Calculated properties

orthopyroxene GeMgO3 ((001) plane strained biaxially by -0.75%) was studied in PET-OMAD-S (machine-learned potential), where its lowest optical phonon at the zone centre (negative if imaginary) equals 52.61 cm⁻¹.